Simulation summary

compound & system & theory & remark & defect charge q stable over the whole In0.5Ga0.5As bandgap [e] \\
\hline
As dangling bond backed by one each of As, Ga and In, with a SH group added, near the interface of Al2O3 on As-terminated In0.5Ga0.5As(001) & d = 0.9 Å into In0.5Ga0.5As, interface 1: upper As-term. In0.5Ga0.5As(001)/Al2O3 & HSE06 hybrid DFT & one site in one model; shallow levels aren't counted; a lower structure may be missing; the passivant also bonds to other atoms & 0.00 \\